DFT results

Formula; Space group; Theory; Debye temperature derived from elastic moduli [K]; observed
trigonal HfNbN; P3m1; PBEsol; 445.0; -
tetragonal Pt3Al; I4/mcm; PBEsol; 307.9; -
tetragonal AlBP2; P-4m2; PBEsol; 701.9; -
NiCuAl2; P4/mmm; PBEsol; 494.2; -
tetragonal TaSiC2; P-4m2; PBEsol; 396.9; -
tetragonal Ir2RhPt; P4mm; r2SCAN; 400.0; -
α-Sc; -; PBEsol; 380.1; Debye temperature 345.3 K (α, 0 K, calorimetric)
B2 RuTi; Pm-3m; r2SCAN; 508.4; -
tetragonal Mg4SnSi; P4/mmm; PBE; 387.1; "Mg2Si0.5Sn0.5 (alloy, Fm-3m): Debye temperature 262 K (polycrystal, calorimetric, Sb-doped; from T3 term counting one oscillator per formula unit, low-temperature heat capacity)"
TiWN; P3m1; r2SCAN; 509.8; -
AgCuIn; F-43m; PBEsol; 167.8; -
trigonal InBP2; P3m1; PBEsol; 398.0; -